DFT results

When interstitial hydrogen neighboring carbon substituting for nitrogen in β-silicon nitride (charge -1, spin 1/2, on the N site with 3 Si at a mean 1.74 Å, about Cs symmetry, nucleus: N with 3 Si at 1.70 to 1.73 Å, 1.73 Å from the atom with the most spin) is calculated with r2SCAN on HSE06 geometries (remark: this charge is never the stable one; in a test radical the isotropic part was over 25% off the all-electron value), the isotropic hyperfine parameter A$_{iso}$ of ¹⁴N is 60.3 MHz and the nitrogen-14 anisotropic hyperfine parameter (A∥ − a)/2 is 2.32 MHz.
We ran r2SCAN on HSE06 geometries on interstitial hydrogen neighboring a gallium monovacancy in wurtzite gallium(III) nitride (No. 186) (charge +1, spin 3/2, about Cs symmetry, nucleus: N with 4 Ga at 1.94 to 1.96 Å, 2.99 Å from the atom with the most spin, mean of 4 alike) (remark: a state with opposed spins is lower; the ground state is unsure; in a test radical the isotropic part was over 25% off the all-electron value) and found that its isotropic hyperfine parameter A$_{iso}$ of ¹⁴N is 1.80 MHz and its nitrogen-14 anisotropic hyperfine parameter (A∥ − a)/2 is 0.97 MHz.